Calculated properties

With HSE06, we obtain for ilmenite-type LiNbO3 (R-3) a lowest optical phonon frequency at Γ (imaginary shown as negative) of 170.6 cm⁻¹.
With PET-OMat-S (machine-learned potential), we obtain for the lithium yttrium palladium silicide LiYPdSi (F-43m) a lowest optical phonon frequency at Γ (imaginary shown as negative) of 149.0 cm⁻¹, a Tr(κL)/3 at 300 K of 2.527 W m⁻¹ K⁻¹ and an average lattice thermal conductivity of the isotopically pure crystal at 300 K of 2.572 W m⁻¹ K⁻¹.
With r2SCAN+D3(BJ), we obtain for InGa5Te3Se3 (Cm) (uniaxial strain ∥ [010]: +1%) a lowest optical phonon frequency at Γ (imaginary shown as negative) of 42.52 cm⁻¹.
With rVV10, we obtain for HfSnS3Se (Cm) (constrained to the HfPtS3Se lattice) (remark: doubtful: it relaxed to a cell whose proportions differ from the given one's by over 8%) a lowest optical phonon frequency at Γ (imaginary shown as negative) of 34.60 cm⁻¹.
Calculations on the rubidium barium thallium iodide RbBa2TlI6 (R3) with GGA-PBEsol yield a lowest optical phonon frequency at Γ (imaginary shown as negative) of 20.85 cm⁻¹, an orientationally averaged electronic relative permittivity εr,∞ of 3.522, a polarization-averaged long-wavelength refractive index of 1.877 and a birefringence (ne − no) of -0.024.
Calculations on the niobium silicide NbSi2 (Cmcm) ((001)-plane biaxial strain: +1.2%) with r²SCAN yield a lowest optical phonon frequency at Γ (imaginary shown as negative) of 102.6 cm⁻¹.
With GFN1-xTB (tight binding), we obtain for wurtzite InP (-2.4% [11-20] uniaxial strain, lateral dimensions fixed) a lowest optical phonon frequency at Γ (imaginary shown as negative) of 41.97 cm⁻¹.
With r2SCAN+D3(BJ), we obtain for the lanthanum bromide LaBr2 (R3m) ((0001)-plane biaxial strain: -1.2%) a lowest optical phonon frequency at Γ (imaginary shown as negative) of 85.32 cm⁻¹.